Simulation summary

gas-phase dissociative ionization e⁻ + HfCl3(NHtBu) → HfCl2(NHtBu)⁺ (rearranged) + Cl + 2 e⁻; B2GP-PLYP-D3(BJ)//ωB97X-D3(BJ) (remark: not checked against measurements); reaction threshold energy from thermochemistry at 0 K: 11.72 eV